When a freestanding Hf0.5Zr0.5O2 membrane with (100) faces and 6 cation layers, derived from the polar oIII polymorph (Pca2_1) (c as polar axis, alternating Hf and Zr planes, 1×2 cell, no passivation, 2 Ga for Hf with 1 O vacancy per cell of 51 Å², dopants in the sub-surface cation layer at the face lower in vacuum level before doping) is calculated with PBEsol on r²SCAN+rVV10 geometries (remark: the same calculation in r2SCAN+rVV10 missed its lab check; the doped film is only metastable; the doped film is only metastable with the dopants in the middle), the Ga segregation energy from the middle of the slab, negative values favourable is -0.536 eV per Ga.